Compound  System  Method  Remark  Result
α-cristobalite SiO$_{2}$(101) with a single-silanol density of 4.9 nm⁻²  band of the rock of CH3 bonded to N (mixed with the antisymmetric deformation of CH3 bonded to N; the 2nd highest in wavenumber of 5 such; one mode per cell) at the reacting site after the step O-H* + SiMe2(NMe2)2 → O-SiMe(NMe2)2* + CH4, 1.6 nm² surface cell  PBEsol  such values missed their lab check in r2SCAN+rVV10; the product may have lower forms  harmonic wavenumber 1236 cm-1
β-Si$_{3}$N$_{4}$(0001) surface terminated with 6.0 NH$_{2}$ and 6.0 NH per nm²  band of the antisymmetric N-H stretch of weakly hydrogen-bonded NH2 bonded to Si (4 modes per cell) at the reacting site before the step N-H* + Hf(MeCp)2Me(OMe) → N-Hf(MeCp)2(OMe)* + CH4, 1.5 nm² surface cell  r²SCAN+rVV10  such values missed their lab check in r2SCAN+rVV10  harmonic wavenumber (intensity-weighted mean) 3600 cm-1; harmonic wavenumber with D in place of H 2654 cm-1